Calculations on Pt₂Co [I4/mmm] with DFT-r2SCAN yield a states at the Fermi level of 0.63 per eV per atom. Calculations on Sn₄Cu₃RhLa₂ [P-4m2] with DFT-r2SCAN yield a states at the Fermi level of 0.46 per eV per atom. Calculations on SnAg₂Te₃ [Fdd2] with r2SCAN+rVV10 yield a states at the Fermi level of 0.005 per eV per atom. With DFT-r2SCAN, we obtain for RuMnP [P-62m] a states at the Fermi level of 0.27 per eV per atom. With DFT-r2SCAN, we obtain for WV₄Zr [F-43m] a states at the Fermi level of 1.55 per eV per atom. Calculations on Ga₂PdEr [Cmcm] with DFT-r2SCAN yield a states at the Fermi level of 0.36 per eV per atom. With DFT-r2SCAN, we obtain for Sc₄NS₃ [Cmmm] a states at the Fermi level of 0.37 per eV per atom. Calculations on Co₂ScP₂ [P4/nmm] with DFT-r2SCAN yield a states at the Fermi level of 0.45 per eV per atom.